DFT results

## rhombohedral Zr₃S₂Se₄ in R3, #146, uniaxial [0001] strain of +1%
GFN1-xTB (tight binding) results
remark: doubtful: it relaxed to a cell whose proportions differ from the given one's by over 8%
lowest optical-branch frequency at the BZ center (negative for an imaginary mode): 48.55 1/cm